| Crystal | Space group | Case | Functional | Result |
|---|---|---|---|---|
| Ag3P11 (silver phosphide) | Cm, No. 8 | -2% (100) biaxial strain | GGA-PBEsol | median energy of the optical transitions 3.463 eV; energy relative to the unstrained cell 6.284 meV/atom; mean in-plane stress, positive in tension -2.502 GPa |
| Mg3BN3 | P4/mmm, No. 123 | +1% (001) biaxial strain | TASK | median energy of the optical transitions 9.186 eV |